Calculated properties

* Sr<sub>2</sub>Mg<sub>6</sub>Zn<sub>3</sub> (P31m, trigonal), neutral Mg vacancy (V<sub>Mg</sub>) (8-fold site), relative to the pure elements, supercell of 33 atoms: r2SCAN formation energy E<sub>f</sub> 0.73 eV
* Hf3Zr3Ti2N8 (Cm), neutral N vacancy (next to 4 Hf, 1 Ti and 1 Zr), 48-atom cell, from the pure elements: r2SCAN (remark: doubtful) formation energy E<sub>f</sub> 3.63 eV
* Au<sub>8</sub>Ag<sub>3</sub>In<sub>2</sub> (Cmmm, orthorhombic), neutral Ag-on-In antisite (Ag<sub>In</sub>), relative to the pure elements, supercell of 26 atoms: r2SCAN formation energy E<sub>f</sub> 0.69 eV
* Co<sub>3</sub>CuAl<sub>4</sub> (P4/mmm, tetragonal), neutral Cu-on-Al antisite (Cu<sub>Al</sub>) (8-fold site), relative to the pure elements, supercell of 32 atoms: LAK (remark: doubtful: it includes the strain energy of another functional's geometry) formation energy E<sub>f</sub> 1.79 eV
* Zr<sub>4</sub>AlN<sub>3</sub> (P6<sub>3</sub>/mmc, hexagonal), neutral N vacancy (V<sub>N</sub>) (site 1 of 2), relative to the pure elements, supercell of 48 atoms: r2SCAN+SOC formation energy E<sub>f</sub> 3.75 eV
* PdTe4 (P-1), neutral H interstitial, 30-atom cell, Pd-rich: OFR2 (remark: doubtful: it includes the strain energy of another functional's geometry) formation energy E<sub>f</sub> 0.33 eV
* Ag<sub>2</sub>CuAl<sub>2</sub> (Imm2, orthorhombic), neutral Cu-on-Ag antisite (Cu<sub>Ag</sub>) (next to 6 Ag, 2 Al and 4 Cu), relative to the pure elements, supercell of 35 atoms: LDA (remark: doubtful: it includes the strain energy of another functional's geometry) formation energy E<sub>f</sub> 0.36 eV
* MgHgZnS<sub>3</sub> (P3m1, trigonal), neutral Zn vacancy (V<sub>Zn</sub>) (site 2 of 2), relative to the pure elements, supercell of 48 atoms: HSE06 (remark: doubtful: it includes the strain energy of another functional's geometry) formation energy E<sub>f</sub> 4.91 eV